Calculated properties

Re (rhenium) (P6_3/mmc), Ru impurity
functional: optB86b-vdW on r2SCAN geometries
remark: the same calculation in r2SCAN missed its lab check on differences between solutes
equilibrium activation energy of diffusion by vacancies, from its most stable site: 5.21 eV

Mo (molybdenum) (Im-3m), Ag impurity
functional: r2SCAN
remark: this method missed its lab check on differences between solutes
equilibrium activation energy of diffusion by vacancies, from its most stable site: 3.95 eV

Zr (zirconium) (P6_3/mmc), Cu impurity
functional: optB86b-vdW on r2SCAN geometries
remark: the same calculation in r2SCAN missed its lab check on differences between solutes
equilibrium activation energy of diffusion by vacancies, from its most stable site: 2.91 eV

Nb (Im-3m), dissolved W
functional: RPBE on r2SCAN geometries
remark: the same calculation in r2SCAN missed its lab check on differences between solutes
equilibrium activation energy of diffusion by vacancies, from its most stable site: 3.88 eV

Ta (Im-3m), dissolved W
functional: optB86b-vdW on r2SCAN geometries
remark: the same calculation in r2SCAN missed its lab check on differences between solutes
equilibrium activation energy of diffusion by vacancies, from its most stable site: 4.57 eV

W (Im-3m), dissolved Co
functional: RPBE on r2SCAN geometries
remark: the same calculation in r2SCAN missed its lab check on differences between solutes
equilibrium activation energy of diffusion by vacancies, from its most stable site: 4.66 eV

Ru (ruthenium metal) (P6_3/mmc), Hf impurity
functional: RPBE on r2SCAN geometries
remark: the same calculation in r2SCAN missed its lab check on differences between solutes
equilibrium activation energy of diffusion by vacancies, from its most stable site: 4.39 eV

Cu (Fm-3m), dissolved Mo
functional: optB86b-vdW on r2SCAN geometries
remark: the same calculation in r2SCAN missed its lab check on differences between solutes
equilibrium activation energy of diffusion by vacancies, from its most stable site: 2.00 eV

Ir (Fm-3m), dissolved Si
functional: RPBE on r2SCAN geometries
remark: the same calculation in r2SCAN missed its lab check on differences between solutes
equilibrium activation energy of diffusion by vacancies, from its most stable site: 2.89 eV